{"formula": "c-BN", "case": "Si_B-C_N, charge +1, spin 1/2, about C3v symmetry, nucleus: B with 3 N at 1.56 to 1.58 Å and 1 C at 1.57 Å, 1.57 Å from the atom with the most spin, mean of 3 alike", "xc": "HSE06", "remark": "probably depends on the cell's size", "nuclear quadrupole coupling constant of ¹¹B [MHz]": -0.99, "nuclear quadrupole coupling asymmetry η": 0.28, "spin density integrated over the atom's Voronoi cell [electrons]": 0.008, "net s-electron spin within the atom's projector augmented-wave sphere [electrons]": -0.002, "p contribution to the site's PAW-sphere spin magnetisation [electrons]": 0.004}